{"formula": "LiCu3", "sg": "I4/mmm, No. 139", "xc": "r2SCAN", "Wad on MgO(001) (r2SCAN) [J m⁻²]": 0.51, "r2SCAN adhesion-to-cohesion ratio on the (001) surface of MgO": 0.19}
{"formula": "hcp yttrium", "sg": "P63/mmc, No. 194", "case": "partner: MgO(001), face: (0 0 1)", "xc": "r2SCAN", "Wad on MgO(001) (r2SCAN) [J m⁻²]": 0.65}